Simulation summary

r2SCAN meta-GGA gives the (100) surface of WPtAu in P4/nmm (6.9 Å film) a DOS within ~0.2 eV of E_F of 0.648 states/eV per atom.
r²SCAN+rVV10 gives monoclinic Pt-Au-Cu compound Pt₃Au₂Cu₄ in C2/m a DOS within ~0.2 eV of E_F of 0.379 states/eV per atom.
N12 predicts that the (101) surface of ε-dititanium nitride (7.7 Å film) has a DOS within ~0.2 eV of E_F of 1.168 states/eV per atom.
HISS gives the (010) surface of Ba3Au4Cu2 in C2/m (9.2 Å film) a DOS within ~0.2 eV of E_F of 0.286 states/eV per atom.
SOGGA predicts that a (101̄0) thin film of Rh-In-Sn compound Rh₂In₂Sn (about 8 Å thick (on the ordered crystal's own axes), with Pb for the outermost In) has a DOS within ~0.2 eV of E_F of 0.526 states/eV per atom.
DFT (PBEsol) predicts that the (001) surface of tetragonal scandium cobalt tin germanide ScCo₄Sn₂Ge₄ in I4̄2m (12.4 Å film) has a DOS within ~0.2 eV of E_F of 0.611 states/eV per atom.
DFT (PBEsol) predicts that the (112̄0) surface of rhombohedral Ru-Ni-Cu compound Ru₂Ni₂Cu₃ in R3m (6.4 Å film) has a DOS within ~0.2 eV of E_F of 1.143 states/eV per atom, a spin polarization near E_F of -10.00 % and a maximum spin magnetic moment on a single atom of 0.439 Bohr magnetons.
r²SCAN+SOC gives the (100) surface of orthorhombic W-Pt compound WPt₃ in Pmmn (4.5 Å film) a DOS within ~0.2 eV of E_F of 0.750 states/eV per atom.